Crystal  Symmetry  Case  Method  Result
MgNiSi  No. 139  neutral antisite Si on the Mg sublattice (SiMg), 30-atom cell  r2SCAN  mean outward relaxation of the nearest neighbours around the defect -0.085 Å; maximum host-atom displacement Δr_max 0.234 Å
TaIrZn2  I-4m2  (100) surface, 4.2 Å film  PBEsol  surface energy 1.97 J/m^2